Within DFT (r2SCAN), cobalt blue (Al$_{2}$CoO$_{4}$) (+3.6% biaxial strain in the (001) plane) is found to have a maximum local spin moment of 2.462 μB, an elastic strain energy of 19.46 meV per atom and an avg. in-plane stress (+ = tension) of 8.963 GPa. In experiments on unstrained Al2CoO4 (spinel, Fd-3m), the ordered moment is 1.9 μB (for Co, collinear, along [001]).

SnSi13 (R3) was studied in DFT-PBEsol (remark: without LO-TO splitting), where its top zone-centre optical mode equals 501 cm-1.

CoHfGe$_{2}$Si$_{2}$ (C2) (at 5 GPa) was studied in DFT-PBEsol, where its D(E) averaged from about 0.2 eV below to about 0.2 eV above E$_{F}$ equals 0.577 states/eV per atom.

Co$_{3}$LaCaO$_{7}$ (P2$_{1}$) was studied in PBE+U, where its volume per atom equals 14 Å3/atom.

Within PBE+D3(BJ), WNbS$_{4}$ (P-6m2) (+2% biaxial strain in the (0001) plane) is found to have a volume per atom of 19 Å3/atom.

rock-salt SnAs (Fm-3m) (at 4 GPa) was studied in MACE-MPA-0 (machine-learned potential), where its volume per atom equals 23 Å3/atom.

FeBrCl (P4/nmm) was studied in SCAN (remark: doubtful: the result may have an error that comes from the set-up or the analysis), where its D(E) averaged from about 0.2 eV below to about 0.2 eV above E$_{F}$ equals 1.789 states/eV per atom and its spin polarization near the Fermi level equals -99.52 %.

Hf3Ti2Si3 (P63/mcm) was studied in PET-OMAD-S (machine-learned potential), where its G$_{VRH}$ equals 76.38 GPa, its Young's modulus (Voigt–Reuss–Hill average) equals 192.0 GPa, its C$_{11}$ equals 256.4 GPa, its C$_{12}$ equals 118.9 GPa, its C$_{13}$ equals 46.12 GPa and its C$_{33}$ equals 258.4 GPa.